First-principles data

Within LAK ΔSCF on r²SCAN geometries, an In atom (with a share of the trapped electrons; neighbours O at 2.12, 2.23, 2.28 and 2.43 Å; nearest metal Ga at 2.96 Å; 1.72 Å from the defect) at an O vacancy (charge 0; the missing O was bonded to 2 In and 1 Ga; nearest metals In at 1.7 Å, Ga at 1.9 Å, In at 2.4 Å, In at 3.4 Å and In at 3.4 Å) in amorphous In-Ga mixed oxide with a molar In-to-Ga ratio of 2:1 (remark: not checked against measurements; a learned potential made the glass; it may ionize in a larger cell) is found to have an In 3d core-level binding energy shift relative to the In average in the defect-free film of -0.63 eV.

Within rev-vdW-DF2, the band of the symmetric Mo-F stretch of F bonded to three Mo (2 modes per cell) at the reacting site before the step WF4* → WF3* + F* (earlier: WF6 dissociates at its bond to F, then the fragment gives F to the face) on adsorbate-free Mo(110) (1.1 nm² supercell) is found to have an avg. bond length (stretching bonds) of 2.187 Å.

Within ωB97X-D3(BJ), the gas-phase protolysis Ir(EtCp)(CO)2 + CH3OH → Ir(CH3O)(CO)2 + EtCpH (EtCpH: 1-ethylcyclopentadiene) is found to have a S(products) − S(reactants) at 298 K and 1 bar of 28.1 J/(mol K) and a zero-point energy difference (products minus reactants) of -2.3 kJ/mol.

Within HSE06 on r²SCAN geometries, Mg on Ga's site at the Sb core of the 30° Shockley partial in GaSb [F-43m] (Burgers vector 1/6⟨112⟩, line along ⟨110⟩, glide plane (111), core structure: glide set, with its core atoms paired along the line, one defect per 17.3 Å of line) (remark: the same calculation in r2SCAN missed its lab check in Si; includes the potential of a charged line, which depends on the cell; an electronic state is unsure) is found to have a dislocation binding energy of the defect with charge -1, positive if attractive of 0.48 eV.

Within rev-vdW-DF2, (CH3)3CNH2 adsorbed on Rh(111) with a precoverage of 3.0 CH2CHCH2 nm⁻² (1.01 nm² surface supercell) (remark: the layer rearranges into a higher form than its reference, and a lower one may exist) is found to have a shortest interfacial N–Rh bond, adsorbate N to surface Rh of 2.19 Å, a max. C-C bond length (adsorbate) of 1.53 Å and an intra-adsorbate C–N bond length of 1.51 Å.

Within r²SCAN+rVV10, the band of the bend of OH bonded to Si (mixed with the Si-O stretch of OH bonded to Si; the 2nd highest in wavenumber of 3 such; one mode per cell) at the reacting site before the step Zr-O-H* + HfCl4 → Zr-O-HfCl3* + HCl (earlier: ZrCl4 binds at O-H and loses Cl as HCl, then H2O replaces the grafted group's Cl with OH, releasing HCl (three times)) on α-cristobalite SiO2(101) with 4.9 single silanols per nm² (1.6 nm² cell) (remark: such values missed their lab check in r2SCAN+rVV10) is found to have a harmonic vibrational wavenumber ν̃ of 989 cm^-1.

Within HSE06 on r²SCAN+rVV10 geometries, a free-standing (112) slab of tetragonal (P42/nmc) HfO2 with 8 cation layers (orientation referred to a 3.6 Å × 3.6 Å × 5.2 Å cell, in-plane strain εxx = εyy = +3%, uncovered faces) (remark: this method missed its lab check; it may have no barrier to the lower form; only metastable; the k-mesh can miss a band edge) is found to have a bulk-referenced ionization potential (average of the two surfaces) of 6.96 eV.

SiCl4 adsorbed on Si-terminated C54-TiSi2(111) precovered with 13.2 F per nm² (1.36 nm² cell) was studied in rev-vdW-DF2 (remark: this method missed its lab check on clean surfaces; the surface itself rearranges; the layer rearranges into a lower form than its reference; the layer has a lower arrangement that the search missed; the search may have missed a lower arrangement of the layer; may include a further rebuilding of the surface; the layer is metastable), where its binding energy to the surface (negative if bound) equals -0.34 eV and its E_ads − E_ads(clean surface), positive if weaker equals 0.05 eV.

the reaction Co(tmeda)Cl2(g) + SiH4(g) → Co(s) + CH3N(CH3)CHCHN(CH3)CH3(g) + SiCl2(g) + 3 H2(g) (tmeda: tetramethylethylenediamine) was studied in RPBE//rev-vdW-DF2 (remark: this method missed its lab check, putting depositions too far uphill), where its ΔEel for the reaction equals 1.30 eV, its reaction free energy at 200 °C with each gas at 1 bar equals -1.05 eV, its reaction free energy at 300 °C with each gas at 1 bar equals -1.46 eV and its reaction free energy at 400 °C with each gas at 1 bar equals -1.87 eV.

Within r²SCAN, an ordered substitutional alloy with Si occupying 1/16 of the Ru sites in ruthenium [P63/mmc] (neutral Ru15Si supercell, space group P-6m2, uniaxial tension along [0001], all other stress components relaxed) (remark: not checked against measurements; run without spin, though a magnetic state lies lower at the highest stress; earlier instabilities weren't tested; the pure host has one before its peak) is found to have an ideal tensile strength σ_ideal at the first Cauchy stress maximum of 36.6 GPa, an engineering tensile strain at peak stress of 11.2 % and a relative change in ideal tensile strength (ITS) compared with the undoped material of -19.6 %.

An O atom (bonded to 1 In and 3 Zn; 3.36 Å from the defect) at interstitial H (charge +1; as a hydroxyl; nearest metals Zn at 2.4 Å, Zn at 2.5 Å, Zn at 2.5 Å, Zn at 2.6 Å and In at 2.7 Å) in amorphous In-Zn mixed oxide with a molar In-to-Zn ratio of 1:5 was studied in r²SCAN (remark: not checked against measurements; a learned potential made the glass; without the cell's charged background, about 0.2 eV higher per unit of positive charge; with the core hole its sign may differ), where its O 1s XPS binding energy shift (initial-state approximation) referenced to the mean of all O sites in the defect-free film equals -0.47 eV and its initial-state O 1s core-level binding energy shift relative to the same atom in the defect-free structure equals -0.26 eV.

Within r²SCAN on HSE06 geometries, a pair made of a Zr-on-Al substitution and a Mg-on-Al substitution (ZrAl–MgAl) in corundum (alumina) (charge -1, spin 1/2, about C1 symmetry, nucleus: Al with 6 O at 1.80 to 2.00 Å, 3.27 Å from the atom with the most spin) is found to have an aluminum-27 nuclear quadrupole coupling eQV_zz/h of -4.26 MHz and a site spin magnetisation (Voronoi-cell integration) of 0.006 electrons.

Et3Ga on the bare (100) face of Cu (undissociated, 0.99 molecules/nm²) was studied in r²SCAN+rVV10 (remark: partly dissociated, with a bond stretched by over 18%), where its energy cost of deforming the surface to its adsorbed geometry equals 0.13 eV, its ΔE_def of the adsorbate equals 2.04 eV, its adsorbate-slab interaction energy, excluding deformation energies equals -3.75 eV and its change in nonlocal dispersion energy on adsorption equals -0.76 eV.

an α-In2Se3-structured AlGaSe2Te monolayer ordered Se-Al-Te-Ga-Se from its bottom face (the polar form is the one with its fourfold metal below, lowest form kept from a search in a 1×1 cell, on the polar form's lattice, space group P3m1) was studied in r²SCAN+rVV10 (remark: not checked against measurements; rough, as the gap is nearly or fully closed; the polar form is unstable; only roughly relaxed, and may have returned to the polar or another known form), where its magnitude of the vacuum-level difference across it equals 1.38 V and its thickness between the outermost atomic planes equals 6.55 Å.

B on Si's site next to Hf on Si's site in beta-Si3N4 [P63/m] (charge 0, spin 1/2, about Cs symmetry, nucleus: N with 3 Si at 1.75 to 1.76 Å, 2.82 Å from the atom with the most spin, mean of 2 alike) was studied in r²SCAN on HSE06 geometries, where its CQ(¹⁴N) equals -1.34 MHz and its site spin magnetisation (Voronoi-cell integration) equals 0.083 electrons.

one additional Co atom in an sp²-bonded amorphous BN network (charge state 0, ground-state site in each structural model, averaged over models) was studied in DD-PBE0 on r²SCAN geometries (remark: not checked against measurements; the glass is a bond-switching model; the glass settled further in some cells; charge or spin leaves the guest in some cells; an electronic state is unsure), where its solution energy relative to an isolated Co atom equals -2.07 eV.